Calculated properties

HfZrCSe (P-6m2)
functional: N12
volume: 15.4 Å³ per atom

AgCu2Br4 (P-42m)
functional: PBEsol
volume: 25.9 Å³ per atom

Hf4Os2Al3In3 (P-6m2), 1 + 1 superlattice
functional: HISS
volume: 18.1 Å³ per atom

Cu2GeSSe2 (Cmc2_1)
functional: rSCAN
volume: 20.4 Å³ per atom